Computed values

crystal & symmetry & method & result \\
\hline
RbAg$_{2}$AuS$_{2}$ & C2/m & r2SCAN+rVV10 & C$_{46}$ -5.9 GPa \\
ZrSeI & Pmmn & r2SCAN+rVV10 & abs. cross section per particle volume (small sphere in water, 400–700 nm) 14 μm²/μm³; abs. cross section per particle volume (small sphere in water, 700–1350 nm) 14 μm²/μm³ \\